Simulation summary

Sc adatom on freestanding 1T-PtSe<sub>2</sub> (monolayer) with an isolated Pt vacancy | rev-vdW-DF2 on r2SCAN+rVV10 geometries (remark: the same calculation in r2SCAN+rVV10 missed its lab check; may not be converged; the atom pulls one of the sheet's from its place; a much deeper state that heals the lattice may be missing) | binding energy (at its deepest site, against the free atom, positive if bound) 9.46 eV | energy relative to an adatom on the pristine sheet (at its deepest site) -5.23 eV
Re adatom on a free-standing 1T-HfSe<sub>2</sub> monolayer containing a single top-layer Se vacancy | HSE06+rVV10 on r2SCAN+rVV10 geometries (remark: the same calculation in r2SCAN+rVV10 missed its lab check) | binding energy (at its deepest site, against the free atom, positive if bound) 4.59 eV | energy relative to the free atom (at the transition state for passing through) -2.97 eV | energy relative to an adatom on the pristine sheet (at its deepest site) -1.21 eV | energy relative to an adatom on the pristine sheet (at the transition state for passing through) 0.41 eV
Mo (Im-3m, no. 229), interstitial C paired with Mn substituting for Mo, 108-atom host supercell | RPBE on rescaled r2SCAN geometries (remark: not checked against measurements; the functionals find different magnetic states; the interaction reaches far, so further shells and periodic images may matter) | binding energy (of the most stable configuration found, positive if they attract) 0.790 eV
Al (Fm-3m, no. 225), B-O interstitial pair, 108-site cell, pair separation 4.42 Å, no common host neighbours, B with 6 and O with 4 Al neighbours | PBEsol on rescaled r2SCAN geometries (remark: not checked against measurements) | binding energy (positive if they attract) -0.014 eV
one Hf atom on free-standing pristine monolayer 1T-SnS2 | r2SCAN+rVV10 (remark: this method missed its lab check; may not be converged; a lower state that displaces an atom of the sheet isn't counted) | binding energy (at its deepest site, against the free atom, positive if bound) 6.60 eV | energy relative to bulk Hf (at its deepest site) 0.08 eV
one Br atom on free-standing graphene with a four-atom hole (one C and its three neighbours) | r2SCAN+rVV10 (remark: barely checked against measurements) | binding energy (at its deepest site, against the free atom, positive if bound) 1.31 eV | energy relative to ½ Br2 (at its deepest site) -0.15 eV | energy relative to an adatom on the pristine sheet (at its deepest site) -0.57 eV
Ru (P6<sub>3</sub>/mmc, no. 194), interstitial C paired with W substituting for Ru, supercell of 96 sites, pair distance 3.60 Å, 2 shared host neighbours, C with 6 neighbouring Ru | PBEsol on rescaled r2SCAN geometries (remark: not checked against measurements) | binding energy (positive if they attract) 0.040 eV
one O atom on free-standing monolayer h-BN with a six-atom hole (one ring) | r2SCAN+rVV10 (remark: barely checked against measurements) | binding energy (at its deepest site, against the free atom, positive if bound) 5.42 eV | energy relative to ½ O2 (at its deepest site) -2.62 eV | energy relative to an adatom on the pristine sheet (at its deepest site) -3.88 eV
one Ca atom on free-standing monolayer 1T-PtS2 with one S vacancy in the upper face | RPBE on r2SCAN+rVV10 geometries (remark: the same calculation in r2SCAN+rVV10 missed its lab check) | binding energy (at its deepest site, against the free atom, positive if bound) 3.41 eV | energy relative to the free atom (at the transition state for passing through) -0.91 eV | energy relative to an adatom on the pristine sheet (at its deepest site) -1.34 eV | energy relative to an adatom on the pristine sheet (at the transition state for passing through) 1.16 eV
one Hf atom on free-standing monolayer 1H-WSe2 with O in place of one Se of the upper face | rev-vdW-DF2 on r2SCAN+rVV10 geometries (remark: the same calculation in r2SCAN+rVV10 missed its lab check; a lower state that displaces an atom of the sheet isn't counted) | binding energy (at its deepest site, against the free atom, positive if bound) 3.61 eV | energy relative to an adatom on the pristine sheet (at its deepest site) -1.97 eV
one Zn atom on free-standing monolayer 1T-PtS2 with one S vacancy in the upper face | HSE06+rVV10 on r2SCAN+rVV10 geometries (remark: the same calculation in r2SCAN+rVV10 missed its lab check) | binding energy (at its deepest site, against the free atom, positive if bound) 1.67 eV | energy relative to the free atom (at the transition state for passing through) 0.45 eV
Rh (Fm-3m, no. 225), interstitial O paired with Cu substituting for Rh, 108-site cell, 1.84 Å separation, no common host neighbours, O with 3 Rh neighbours | r2SCAN (remark: not checked against measurements) | binding energy (positive if they attract) 0.344 eV
CuAl<sub>2</sub> (I4/mcm, no. 140), interstitial C paired with Si substituting for Cu, θ phase, supercell of 96 sites, pair separation 5.62 Å, no common host neighbour, C coordinated by 4 Al | PBEsol on rescaled r2SCAN geometries (remark: not checked against measurements; the lone Si has another site of nearly the same energy; may not be converged with the k-mesh) | binding energy (positive if they attract) -0.007 eV
Cu (Fm-3m, no. 225), pair of substitutional Mo and Ti atoms on the Cu sublattice, supercell of 108 sites, pair distance 2.49 Å, ideal sites 2.53 Å apart, 4 shared host neighbours | r2SCAN (remark: this method missed its lab check on indium's pairs in Cu and Ag; the interaction reaches far, so further shells and periodic images may matter) | binding energy (positive if they attract) 0.472 eV
RuAl (Pm-3m), Cu-O pair (Cu on Ru's site and interstitial O), CsCl type structure, 108-site supercell, 4.71 Å apart, sharing no host neighbours, O beside 2 Al and 3 Ru | PBEsol on rescaled r2SCAN geometries (remark: not checked against measurements; the interaction reaches far, so further shells and periodic images may matter) | binding energy (positive if they attract) -0.067 eV
one Mn atom on free-standing pristine monolayer h-BN, at 6% biaxial tension | HSE06+rVV10 on r2SCAN+rVV10 geometries (remark: the same calculation in r2SCAN+rVV10 missed its lab check) | binding energy (at its deepest site, against the free atom, positive if bound) 0.17 eV | energy relative to the free atom (at the transition state for passing through) 3.22 eV